DFT results

According to r2SCAN, orthorhombic VWB2 (space group Pmc21) has a mean Bader effective charge QB of V of 1.18 e, a mean Bader effective charge QB of W of 0.70 e and a mean Bader effective charge QB of B of -0.94 e. According to r2SCAN, tetragonal AcCmV2O8 (space group I-4m2) has a mean Bader effective charge QB of Ac of 2.37 e, a mean net Bader charge per curium atom of 2.25 e, a mean Bader effective charge QB of V of 2.26 e and a mean Bader effective charge QB of O of -1.14 e. At the r2SCAN+rVV10 level, monoclinic Rb6I3Br2Cl (space group C2/m) shows a mean Bader effective charge QB of Rb of 0.83 e, a mean Bader effective charge QB of I of -0.81 e, a mean Bader effective charge QB of Br of -0.84 e and a mean Bader effective charge QB of Cl of -0.87 e. At the r2SCAN+rVV10 level, monoclinic Li(H2S)(SH) (space group C2/m) shows a mean Bader effective charge QB of Li of 0.88 e, a mean Bader effective charge QB of H of 0.08 e and a mean Bader effective charge QB of S of -0.56 e. According to r2SCAN, orthorhombic La2TiTaN5 (space group Cmc21) has a mean Bader effective charge QB of La of 1.90 e, a mean Bader effective charge QB of Ti of 2.00 e, a mean Bader effective charge QB of Ta of 2.50 e and a mean Bader effective charge QB of N of -1.66 e. At the r2SCAN+rVV10 level, orthorhombic MgZn2Cl6 (space group Ibam) shows a mean Bader effective charge QB of Mg of 1.72 e, a mean Bader effective charge QB of Zn of 1.18 e and a mean Bader effective charge QB of Cl of -0.68 e. At the r2SCAN+U+rVV10 level, CsRbFe2Br8 (space group P-1) shows a mean Bader effective charge QB of Cs of 0.87 e, a mean Bader effective charge QB of Rb of 0.88 e, a mean Bader effective charge QB of Fe of 1.43 e and a mean Bader effective charge QB of Br of -0.58 e. At the r2SCAN level, Cu4Si (space group Imma) shows a mean Bader effective charge QB of Cu of -0.01 e and a mean Bader effective charge QB of Si of 0.03 e. At the r2SCAN level, triclinic barium zinc diphosphate (space group P-1) shows a mean Bader effective charge QB of Ba of 1.71 e, a mean Bader effective charge QB of Zn of 1.43 e, a mean Bader effective charge QB of P of 3.87 e and a mean Bader effective charge QB of O of -1.55 e. According to r2SCAN, triclinic La2MgRhO6 (space group P-1) has a mean Bader effective charge QB of La of 2.15 e, a mean Bader effective charge QB of Mg of 1.75 e, a mean Bader effective charge QB of Rh of 1.59 e and a mean Bader effective charge QB of O of -1.27 e. At the r2SCAN level, monoclinic Ti3Ni7 (space group C2/m) shows a mean Bader effective charge QB of Ti of 1.41 e and a mean Bader effective charge QB of Ni of -0.60 e. At the r2SCAN level, monoclinic La8RuAl2 (space group C2/m) shows a mean Bader effective charge QB of La of 0.68 e, a mean Bader effective charge QB of Ru of -2.11 e and a mean Bader effective charge QB of Al of -1.68 e. At the r2SCAN level, tetragonal ScPd6Bi (space group P4/mmm) shows a mean Bader effective charge QB of Sc of 1.68 e, a mean Bader effective charge QB of Pd of -0.39 e and a mean Bader effective charge QB of Bi of 0.68 e. According to r2SCAN, monoclinic Pd8ZnP2 (space group C2/m) has a mean Bader effective charge QB of Pd of -0.09 e, a mean Bader effective charge QB of Zn of 0.51 e and a mean Bader effective charge QB of P of 0.10 e. At the r2SCAN level, monoclinic La6Mg2Ag (space group C2/m) shows a mean Bader effective charge QB of La of 0.24 e, a mean Bader effective charge QB of Mg of 0.26 e and a mean Bader effective charge QB of Ag of -1.99 e. At the r2SCAN level, orthorhombic La3Mg2Zn (space group Cmmm) shows a mean Bader effective charge QB of La of 0.78 e, a mean Bader effective charge QB of Mg of -0.49 e and a mean Bader effective charge QB of Zn of -1.36 e.